Calculated properties

TiZrSr2O6 (Amm2, No. 38), cell parameters taken from Ba2ZrTiO6
functional: GGA-PBEsol
remark: doubtful
hole effective mass (harmonic mean over directions): 1.468 m₀

Au4BeS6 (R-3m, No. 166)
functional: GGA-PBE
volume per atom: 23.8 Å^3/atom

FeSe (P63/mmc)
functional: DFT-LDA
remark: doubtful: it includes the strain energy of another functional's geometry
E − E(P4/nmm): 169.2 meV per atom

Fe6LuGe3Si3 (P-6m2, No. 187), ferromagnetic order
functional: AM05
D(E) averaged from about 0.4 eV below to about 0.4 eV above E_F: 0.831 states/eV per atom
spin polarisation in the vicinity of the Fermi level: -44.25 %
largest local spin magnetic moment μ_spin: 1.182 Bohr magnetons

Al2AsBi (R3m)
functional: GGA-PBE
ΔH_f: -0.14 eV per atom

InTe, free-standing 2D crystal, cell parameters taken from InSe
functional: PET-OMat-S (machine-learned potential)
remark: without LO-TO splitting
highest Γ-point phonon frequency: 214 cm^-1

ZrSi3O8 (P-4m2, No. 115)
functional: SevenNet-0 (machine-learned potential)
volume per atom: 20.4 Å^3/atom

Nb2TaC3 (P-6m2, No. 187), cell parameters taken from TaNb2N3
functional: GGA-PBE
bulk modulus B_0: 348 GPa

V2NbTaO10 (Pm, No. 6)
functional: GGA-PBEsol
cell parameter a: 6.846 Å
unit cell dimension b: 3.637 Å
lattice constant c: 7.536 Å
density ρ: 5.108 g/cm³
nearest-neighbor distance averaged over all atoms: 1.806 Å
conventional unit-cell parameter β: 111.9 °

PbSi2CGe2 (Cm, No. 8)
functional: PET-OMAD-S (machine-learned potential)
min. optical phonon freq. at Γ (imag. as negative): 47.40 cm^-1

Sn3Si2C3 (P3m1, No. 156)
functional: PET-OMat-S (machine-learned potential)
min. optical phonon freq. at Γ (imag. as negative): 30.05 cm^-1

Sb (Pm-3m)
functional: r2SCAN+D3(BJ)
remark: doubtful
D(E) averaged from about 0.2 eV below to about 0.2 eV above E_F: 0.442 states/eV per atom